According to r²SCAN+rVV10, NaBeScTe3 (Cmcm) has an electron effective mass m_e* along the a direction of 0.28 mₑ, a m_e* along b of 1.2 mₑ and an electron effective mass along [001] of 1.5 mₑ.

According to r²SCAN+rVV10, triclinic C18H17FN2O (P-1) has an electron effective mass m_e* along the a direction of 3.9 mₑ and an electron effective mass in a direction tilted 2 degrees from the c axis of 9.0 mₑ.

According to r²SCAN+rVV10, monoclinic C6H16N2O6P2Pb (C2/c) has an electron effective mass in a direction tilted 17 degrees from the c axis of 1.1 mₑ, an electron effective mass at 17° from the normal to the bc plane of 5.1 mₑ and a m_e* along b of 8.7 mₑ.

According to r2SCAN, monoclinic ReCs2O2F4 (C2/m) has a m_e* along b of 8.6 mₑ.